single Na adatom on the Co(0001) surface | RPBE | d(ad–Co), shortest, most stable site: 2.90 Å | height above the topmost atom of the clean surface at the most stable adsorption site: 2.57 Å | Bader charge at the most stable site: 0.78 e | adatom local spin magnetic moment, magnitude, by Hirshfeld analysis at the energetically most favorable site: 0.06 μB